Within HSE06 band edges on the r2SCAN+rVV10 line-up, a shorted metal-ferroelectric-metal structure of Pca2_1 HfO2(001) with V-terminated VN(111) as top and bottom electrodes (abrupt monodomain MFM stack, ferroelectric of 8 cation layers, rs-VN strained to its lattice, P with respect to cubic fluorite) (remark: this method missed its lab check) is found to have an n-type SBH (polarization away from the interface) of 1.95 eV, an electron injection barrier at the electrode to which the polarization points of 2.28 eV, an EF − EV at the interface that the polarisation points away from of 4.22 eV and a hole Schottky barrier height with polarization pointing toward the interface of 3.89 eV.

Within HSE06 on r2SCAN geometries, a Zn atom (bonded to 4 O; 2.57 Å from the defect) at interstitial H (charge -1; as a hydroxyl; nearest metals Zn at 2.4 Å, Zn at 2.5 Å, Zn at 2.6 Å, In at 3.3 Å and Ga at 3.4 Å) in reduced-density amorphous InGaZnO4 (ρ = 5.53 g cm⁻³) (remark: such values missed their lab check; a learned potential made the glass; it may ionize in a larger cell; metals trap two of the electrons, and in HSE06 such forms are almost never as stable as charge +1; includes a lasting rearrangement of the glass) is found to have a ⁶⁷Zn NMR quadrupolar coupling parameter C_Q of -24.0 MHz.

Within rev-vdW-DF2 on r2SCAN+rVV10 geometries, the reaction Si-O + H2 → Si-H + H-O of one molecule with one Si-O bond in amorphous Si2N2O (at one 1.65 Å bond picked as typical, with the attacked Si bonded to 1 O and 3 N, and the leaving O to 2 Si at an angle of 115° to the bond) (remark: not checked against measurements; a learned potential made the glass) is found to have an encounter complex energy relative to the infinitely separated molecule and glass of 0.57 eV.

HfCl4 adsorbed on a full inhibitor layer of acetic acid (bound by AcOH + OH* → C2H3O2* + H2O; 4.1 per nm²) on OH-terminated a-MoO3 (4.1 OH/nm²) as a model for molybdenum native oxide (lateral cell area: 1.46 nm²) was studied in r2SCAN+rVV10 (remark: a structure isn't fully relaxed; one patch of a glass that a learned potential made; the reference layer relaxed to a lower form), where its closest Hf···O contact, Hf of the molecule to O of an inhibitor equals 2.36 Å, its d_min(Hf_molecule–O_surface) equals 2.19 Å, its h(Hf) of the precursor above the uppermost heavy atom of the unperturbed layer equals 0.0 Å and its Q_Bader(adsorbate) equals -0.08 e.